We ran DFT (PBEsol) on cubic Laves phase Al2Sc (+1.5% uniaxial strain along [111], other dimensions held) and found that its nearest-neighbor distance averaged over all atoms is 2.819 Å, its smallest first-neighbour distance of scandium is 3.123 Å and its longest Sc–X distance (X = first-shell neighbor) is 3.299 Å.
When InCuO (space group P4322) (at 1.5 GPa) is calculated with r2SCAN meta-GGA, the average volume per atom is 17.6 Å^3/atom.
When IrPt3Si4 (space group Pm) is calculated with PET-OMat-S (machine-learned potential), the formation energy per atom is -0.70 eV/atom.
When chalcopyrite CuAlS2 (space group I-42d) (+1.5% uniaxial strain along [100]) is calculated with DFT (PBE), the lattice constant c is 10.51 Å, the volumetric mass density is 3.384 g/cc, the nearest-neighbor distance averaged over all atoms is 2.298 Å, the smallest first-neighbour distance of aluminum is 2.286 Å, the longest Al–X distance (X = first-shell neighbor) is 2.287 Å and the average transverse strain is -0.545 %. Experiment gives unstrained CuAlS2 (chalcopyrite, I-42d) a = 5.323, c = 10.44 Å (298 K) and a density of 3.47 g/cm³.
When InAlO3 (space group C2/m) (+4.5% uniaxial strain along [001]) is calculated with DFT (PBEsol), the energy difference ΔE with respect to the unstrained lattice is 14.77 meV atom⁻¹ and the σ_uniaxial (tensile > 0) is 9.101 GPa.
When Al2InGaO6 (space group P-3m1) (+2.25% uniaxial strain along [0001], other dimensions held) is calculated with DFT-LDA, the nearest-neighbor distance averaged over all atoms is 1.918 Å, the smallest first-neighbour distance of gallium is 2.058 Å and the longest Ga–X distance (X = first-shell neighbor) is 2.058 Å.
When trigonal AlGaInP3 (space group P3m1) (-1% biaxial strain in the (10-10) plane) is calculated with PET-OMat-S (machine-learned potential), the energy difference ΔE with respect to the unstrained lattice is 2.070 meV atom⁻¹ and the mean in-plane normal stress in the tension-positive convention is -1.476 GPa.
We ran HSE06@PBE on hexagonal ordered Ge1.5Si1.5N4 (space group P-6) (-3% biaxial strain in the (0001) plane, other dimensions held) and found that its computed direct gap E_g,dir is 5.210 eV.
When orthorhombic Sn3HfSe8 (space group Cmmm) (at 1.5 GPa) is calculated with DFT (PBEsol), the average volume per atom is 24.6 Å^3/atom.
When an ultrathin sheet of PtZrS4 (+2% uniaxial strain in its plane, at right angles to a shortest lattice vector) is calculated with SevenNet-0 (machine-learned potential), the energy difference ΔE with respect to the unstrained lattice is 1.478 meV atom⁻¹ and the in-plane uniaxial stress (+ tensile, − compressive) is 0.642 N/m.
We ran HSE03 on Sr2ZrTiO6 (space group P4/mmm) (at 6 GPa) and found that its computed bandgap energy is 3.20 eV.
When rhombohedral Nb2Na2O3Se3 (space group R3) is calculated with MACE-MPA-0 (machine-learned potential), the formation energy per atom is -1.50 eV/atom.
When InAlPSb (space group Pmm2) is calculated with SCAN, the computed bandgap energy is 0.49 eV.
We ran r2SCAN meta-GGA on orthorhombic NiCoPAs (space group Pmm2) (at 16 GPa) and found that its length of lattice vector a is 3.394 Å, its b lattice parameter is 4.822 Å, its lattice constant c is 5.838 Å, its volumetric mass density is 7.770 g/cc, its nearest-neighbor distance averaged over all atoms is 2.269 Å and its smallest first-neighbour distance of cobalt is 2.239 Å.
We ran PET-OMat-S (machine-learned potential) on Au2Pb (space group Fd-3m) (-1% biaxial strain in the (001) plane) (remark: without LO-TO splitting) and found that its ω_max(Γ) is 169 1/cm.
When rhombohedral TaLi2SbO6 (space group R3) is calculated with PET-OMat-S+D3(BJ) (machine-learned potential), the arithmetic mean of the Voigt and Reuss shear moduli is 108.9 GPa, the aggregate Young's modulus Y (VRH) is 261.8 GPa, the elastic stiffness coefficient c11 is 267.9 GPa, the elastic stiffness coefficient c12 is 50.46 GPa, the elastic stiffness coefficient c13 is 99.74 GPa and the elastic stiffness coefficient c33 is 292.6 GPa.